First-principles data

HSE06 hybrid DFT predicts that a normal near-interfacial Si-Si bond (H added) in SiO2-on-Si(001) model 2 (distance from interface 1 into the Si: 1.9 Å) (remark: one site in one model; the passivant doesn't stay bonded at the defect; the defect moves or rebonds away from this site; includes a wider rearrangement of the stack; this method missed its lab check) has a +1/0 trap level above the silicon valence band edge of 0.67 eV and a 0/-1 trap level above the silicon valence band edge of 0.96 eV.